cubic AlP(110) grown on C-type Dy2O3(110) by r2SCAN+rVV10 with HSE06 band edges (remark: 4f levels left out) -> valence offset (film less substrate) 2.96 eV, conduction offset (film less substrate) -0.272 eV
tetragonal MgF2(100) grown on monoclinic In2Ge2O7(111), coincidence cell 2 by r2SCAN+rVV10 with HSE06 band edges -> valence offset (film less substrate) -3.03 eV, conduction offset (film less substrate) 2.72 eV
R-3c Al2O3(0001) on F-43m AlAs(111)A by r2SCAN+rVV10 with HSE06 band edges -> valence offset (film less substrate) -3.50 eV, conduction offset (film less substrate) 2.72 eV
perovskite CaSnO3(100) grown on cubic SiGe(110) by r2SCAN+rVV10 with HSE06 band edges -> valence offset (film less substrate) -3.34 eV, conduction offset (film less substrate) -0.138 eV
Fm-3m ThO2(110) on Pnma La2TiO5(001) by r2SCAN+rVV10 with HSE06 band edges -> valence offset (film less substrate) 0.160 eV, conduction offset (film less substrate) 1.10 eV
rhombohedral NaLuS2(0001) grown on rhombohedral RbDyO2(10-14) by r2SCAN+rVV10 with HSE06 band edges (remark: 4f levels left out) -> valence offset (film less substrate) 0.508 eV, conduction offset (film less substrate) -1.28 eV
cubic BaO(100) grown on monoclinic PbTi3O7(001) by r2SCAN+rVV10 with HSE06 band edges -> valence offset (film less substrate) 0.312 eV, conduction offset (film less substrate) 0.252 eV
cubic CuCl(110) grown on C-type Gd2O3(110) by r2SCAN+rVV10 with HSE06 band edges (remark: 4f levels left out) -> valence offset (film less substrate) 2.65 eV, conduction offset (film less substrate) -0.383 eV
rhombohedral NdAlO3(11-20) grown on orthorhombic Rh2O3(001), coincidence cell 4 by r2SCAN+rVV10 with HSE06 band edges (remark: 4f levels left out) -> valence offset (film less substrate) -1.36 eV, conduction offset (film less substrate) 1.75 eV
tetragonal Ga2AsP(100) [zincblende (110)] grown on hexagonal InN(11-20) by r2SCAN+rVV10 with HSE06 band edges -> valence offset (film less substrate) 0.932 eV, conduction offset (film less substrate) 2.01 eV
R-3m SrCN2(11-20) on Imma Zn2SnO4(100) [spinel (110)] by r2SCAN+rVV10 with HSE06 band edges -> valence offset (film less substrate) 1.94 eV, conduction offset (film less substrate) 3.53 eV
hexagonal BN(0001) grown on rhombohedral RbLaO2(10-14), coincidence cell 2 by r2SCAN+rVV10 with HSE06 band edges -> valence offset (film less substrate) -2.18 eV, conduction offset (film less substrate) -1.40 eV
cubic YN(100) grown on tetragonal SnO(001) by r2SCAN+rVV10 with HSE06 band edges -> valence offset (film less substrate) 0.108 eV, conduction offset (film less substrate) 0.931 eV
cubic NaF(100) grown on hexagonal ScAl3C3(10-10) by r2SCAN+rVV10 with HSE06 band edges -> valence offset (film less substrate) -5.80 eV, conduction offset (film less substrate) 2.30 eV
cubic NaBr(100) grown on orthorhombic CsPbBr3(010) by r2SCAN+rVV10 with HSE06 band edges -> valence offset (film less substrate) -1.50 eV, conduction offset (film less substrate) 2.17 eV
tetragonal InGaP2(100) [zincblende (110)] grown on defect chalcopyrite ZnIn2Se4(100) by r2SCAN+rVV10 with HSE06 band edges -> valence offset (film less substrate) 1.06 eV, conduction offset (film less substrate) 1.03 eV
trigonal MgCl2(0001) grown on monoclinic ZnSiO3(100), coincidence cell 3 by r2SCAN+rVV10 with HSE06 band edges -> valence offset (film less substrate) -1.79 eV, conduction offset (film less substrate) -0.333 eV
F-43m ZnTe(110) on R-3c Al2O3(0001) by r2SCAN+rVV10 with HSE06 band edges -> valence offset (film less substrate) 2.62 eV, conduction offset (film less substrate) -3.54 eV
Cmc21 SrBi2Ta2O9(110) on Pbam Ca2SnO4(010) by r2SCAN+rVV10 with HSE06 band edges -> valence offset (film less substrate) -0.336 eV, conduction offset (film less substrate) -1.08 eV
F-43m ZnSe(100) on I-42m Ag2ZnSnS4(001) by r2SCAN+rVV10 with HSE06 band edges -> valence offset (film less substrate) 0.929 eV, conduction offset (film less substrate) 1.95 eV
P63/mmc BN(0001) on F-43m AlP(110) by r2SCAN+rVV10 with HSE06 band edges -> valence offset (film less substrate) -0.840 eV, conduction offset (film less substrate) 2.41 eV
cubic LiCl(100) grown on rutile CoF2(100) by r2SCAN+rVV10 with HSE06 band edges -> valence offset (film less substrate) 0.0368 eV, conduction offset (film less substrate) 2.96 eV
rock-salt MgO(100) grown on orthorhombic LaYO3(100) by r2SCAN+rVV10 with HSE06 band edges -> valence offset (film less substrate) 0.298 eV, conduction offset (film less substrate) 0.635 eV
orthorhombic MoO3(100) grown on tetragonal WO3(001) by r2SCAN+rVV10 with HSE06 band edges -> valence offset (film less substrate) -0.789 eV, conduction offset (film less substrate) 0.750 eV